When a (11$\bar{2}$0)-oriented surface of vanadium hafnium niobium carbide VHfNbC$_{3}$ (P3m1) (film 9.4 angstroms in thickness) is calculated with HSE06 hybrid DFT (remark: doubtful: it includes the strain energy of another functional's geometry), the E$_{surf}$ is 3.4 J/m2. We ran DFT (PBEsol) on a Ta substitutional on Ti in Ti-Ir-Al compound Ti$_{6}$Ir$_{7}$Al$_{16}$ (Fm$\bar{3}$m) (1 out of 6) and found that its density of states within about 0.4 eV of the Fermi energy is 0.454 states/eV per atom. We ran DFT (PBEsol) on the hafnium tungsten silicide HfWSi (Pnma) and found that its density of states within about 0.4 eV of the Fermi energy is 0.397 states/eV per atom. We ran HSE06 hybrid DFT on a (100)-oriented surface of ytterbium ruthenium germanide YbRu$_{2}$Ge$_{2}$ (I4/mmm) (film 6.3 angstroms in thickness) and found that its calculated band gap is 0.0 eV. We ran PET-OMat-S (machine-learned potential) on Pt2 S6 Se1 Te1 Zr2 (Cm) (remark: doubtful: it includes the strain energy of another functional's geometry) and found that its formation enthalpy is -0.9 eV/atom. When Ga substituting for Mo in β-MoB2 (R-3m) (1 in 8) is calculated with r2SCAN+SOC, the density of states within about 0.4 eV of the Fermi energy is 0.225 states/eV per atom. When a (001)-cut slab of Y5AuTe4 (about 9 Å thick (on the ordered crystal's own axes), with Sc for the outermost Y) is calculated with DFT (PBEsol), the density of states within about 0.2 eV of the Fermi energy is 0.807 states/eV per atom. When Ba1 Br1 F1 N2 Sr3 (P2/m) is calculated with DFT (PBEsol), the atomic volume is 22 Å³/atom. We ran vdW-DF-cx on chalcopyrite CdSiAs$_{2}$ and found that its hole effective mass m$_{h}$* harmonically averaged over directions is 0.104 m0. When a neutral Sn vacancy (site 5 of 5) in Au-Ag-Sn compound Au$_{6}$AgSn$_{5}$ (Pm) (supercell of 24 atoms) is calculated with TPSS, the density of states within about 0.4 eV of the Fermi energy is 0.378 states/eV per atom. When a (110)-oriented surface of Ca-Ni-In compound CaNiIn$_{4}$ (Cmcm) (film 4.2 angstroms in thickness) is calculated with HISS, the work function is 4.0 eV. When Cl1 I1 Pb1 (P4/nmm) is calculated with DFT-LDA, the calculated smallest valence-to-conduction band gap at the same k-point is 2.499 eV. We ran DFT (PBEsol) on a Cu substitutional on Pd (site 2 of 4) in Pd-Ag-Sn compound Pd$_{9}$AgSn$_{2}$ (P4/mmm) (1 out of 18) and found that its density of states within about 0.4 eV of the Fermi energy is 0.698 states/eV per atom. When a (110)-oriented surface of Sr-La-In compound SrLa$_{5}$In$_{4}$ (P4/mmm) (film 8.3 angstroms in thickness) is calculated with DFT (PBEsol), the density of states within about 0.2 eV of the Fermi energy is 1.336 states/eV per atom. We ran DFT (PBEsol) on a (100)-oriented surface of indium gallium aluminum antimonide In$_{3}$GaAlSb$_{5}$ (Imm2) (film 4.5 angstroms in thickness) and found that its E$_{surf}$ is 0.4 J/m2. When a 2D slab of Ag1 Sb2 Te4 (R$\bar{3}$m) (1-layer slab) is calculated with rVV10, the calculated band gap is 0.0 eV. When a Rh substitutional on Si in Cu2 Mg1 Se4 Si1 (Pmn2$_{1}$) (1 out of 4) is calculated with r2SCAN meta-GGA, the substitution energy E$_{sub}$ is 1.8 eV. We ran HLE16 on the (10-10) surface of RbTlI2 (R-3m) (5.8 Å film) (remark: doubtful: a label or description may not fit the structure that was computed) and found that its calculated band gap is 3.6 eV. We ran DFT (PBEsol) on a (010)-oriented surface of Ag-Cu-Al compound Ag$_{2}$Cu$_{7}$Al$_{3}$ (Imm2) (film 11.1 angstroms in thickness) and found that its E$_{surf}$ is 1.9 J/m2. We ran HSE12 on Y5SiSe5 (C2/m) and found that its calculated band gap is 0.0 eV. When a neutral Cr vacancy in Al1 Cr3 Fe1 Mg1 O8 (R3m) (supercell of 28 atoms) is calculated with HSE06 hybrid DFT (remark: not the ground state), the density of states within about 0.4 eV of the Fermi energy is 0.013 states/eV per atom, the total spin magnetic moment of the cell is 24 μB and the largest atomic spin magnetic moment is 3.976 μB. When the Y-Zn-Ga compound Y$_{3}$ZnGa$_{2}$ (P4/mmm) is calculated with r2SCAN meta-GGA, the unit-cell parameter a is 3.545 Å, the c-axis lattice parameter is 10.81 Å, the calculated density is 5.762 g/cc, the average nearest-neighbor distance ⟨d$_{NN}$⟩ is 3.079 Å and the separation of the closest pair of atoms is 3.071 Å. We ran HSE06 hybrid DFT on the (10-10) surface of Ti2GaC MAX phase (P63/mmc) (5.3 Å film) (remark: doubtful: it includes the strain energy of another functional's geometry) and found that its E$_{surf}$ is 2.7 J/m2. When a (100)-oriented surface of La-Pt-Ga compound LaPtGa$_{3}$ (I4mm) (film 8.7 angstroms in thickness) is calculated with HISS, the work function is 4.0 eV. We ran optB88-vdW on a W substitutional on Ta in Ti-Ta-Nb-Ru compound Ti$_{3}$Ta$_{2}$NbRu$_{6}$ (P$\bar{3}$m1) (1 out of 8) and found that its density of states within about 0.4 eV of the Fermi energy is 1.119 states/eV per atom. When Sr3Mn2O7 (I4/mmm) is calculated with PBEsol+DMFT (remark: not the ground state), the largest persistent d-electron local moment in the paramagnet is 2.934 μB and the largest instantaneous d-shell magnetic moment is 3.139 μB. When the (100) surface of Hf2CuGa2 (P4/mbm) (6.3 Å film) is calculated with r2SCAN meta-GGA (remark: doubtful), the density of states within about 0.2 eV of the Fermi energy is 0.801 states/eV per atom. We ran r2SCAN meta-GGA on As2 Be2 Ge1 P1 Sb1 Si1 (P1) and found that its formation enthalpy is -0.2 eV/atom. When a (10$\bar{1}$0)-oriented surface of U-Cu-Ga compound UCuGa (P6$_{3}$/mmc) (film 7.9 angstroms in thickness) is calculated with r2SCAN meta-GGA, the work function is 4.6 eV. We ran HSE06 hybrid DFT on a (010)-oriented surface of mercury indium lead chloride HgIn$_{2}$PbCl$_{4}$ (C2/m) (film 6.5 angstroms in thickness) and found that its E$_{surf}$ is 0.2 J/m2. We ran r2SCAN+D3(BJ) on S3 Te1 W2 (R3m) and found that its atomic volume is 20 Å³/atom. When the C1 Cd1 N2(11$\bar{2}$0) surface (R$\bar{3}$m) (film 8.8 angstroms in thickness) is calculated with DFT-LDA, the valence band maximum below the vacuum level is 5.3 eV.